Computed values

cation-codoped polar orthorhombic HfO2 containing Sr (6.25% of cation sites) and W (6.25% of cation sites), stress-free, one quasi-random Hf28Sr2W2O64 cell, uniform polarization reversal with oxygen crossing the cation planes, through Pbcm
functional: PBEsol
remark: not checked against measurements
switching barrier: 143.5 meV per formula unit
energy of the reversed state relative to the start, with the dopants left in place: 0.7 meV per formula unit
spontaneous polarization (half the charge switched along c): 68.5 μC/cm²

InAlP2 (P-4m2) with Mg on 12.5% of the Al sites (1.4×10²¹ cm⁻³), ordered alloy, periodic array of neutral dopants, at the undoped r2SCAN lattice, no spin-orbit coupling
functional: HSE06 on r2SCAN geometries
remark: this method missed its lab check
computed change in the band gap on doping (between the host-like band edges): -0.013 eV

ZrC (space group Fm-3m, No. 225), substitutional Bi impurity at the C site, rich limits set by the pure elements or spontaneous vacancies, ignoring other compounds
functional: PBEsol on r2SCAN geometries
remark: not checked against measurements
solution energy (Zr-rich, Bi from bulk Bi): 5.55 eV
solution energy (C-rich, Bi from bulk Bi): 6.51 eV

wurtzite ZnS with Cd on 25% of the cation sites, stress-free, one quasi-random Zn36Cd12S48 cell, uniform polarization reversal through the layered hexagonal structure
functional: PBEsol
remark: not checked against measurements
switching barrier: 300.3 meV per formula unit
energy of the reversed state relative to the start, with the dopants left in place: 0.2 meV per formula unit
spontaneous polarization (half the charge switched along c): 61.4 μC/cm²

single Fe adatom on monolayer MoSe2
functional: rev-vdW-DF2
remark: the same calculation in r2SCAN+rVV10 missed its lab check on barriers; the program warned about an electronic state; assumes that the spin changes freely along the path
hopping diffusion barrier in the easiest direction: 0.877 eV

amorphous indium zinc oxide with an atomic In:Zn ratio of 1:3, O atom (bonded to 1 In and 3 Zn; 2.88 Å from the defect) at interstitial H (charge -1; as H on metal; nearest metals Zn at 1.6 Å, In at 1.9 Å, Zn at 2.7 Å, Zn at 3.0 Å and Zn at 3.1 Å)
functional: LAK on r2SCAN geometries
remark: such values missed their lab check; a learned potential made the glass; usually not the lowest form at this charge
quadrupole coupling C_Q of ¹⁷O: 2.08 MHz

Si27C18O45H54 model of porous organosilicate glass (SiCOH) with two methyls for every three silicon atoms, reaction Si-CH3 + H2S → Si-SH + CH4 of one molecule with one Si-CH3 bond, at one 1.84 Å bond picked as typical, with the attacked Si bonded to 3 O and 1 C, and the leaving C to 3 H and 1 Si at angles of 110°, 111° and 111° to the bond, before the molecule comes
functional: r2SCAN+rVV10
remark: the glass is a bond-switching model
Bader charge of the attacked Si: 3.15 e
Bader charge of the leaving C: -0.77 e

Ni(EtCp) adsorbed on Ni/Si-terminated NiSi(111) precovered with 1.3 (EtCp) per nm², 1.54 nm² cell
functional: r2SCAN+rVV10//rev-vdW-DF2
remark: the same calculation in rev-vdW-DF2 missed its lab check on clean surfaces; the clean surface's cell may differ in width
change in adsorption energy from the clean surface (positive if weaker): 0.35 eV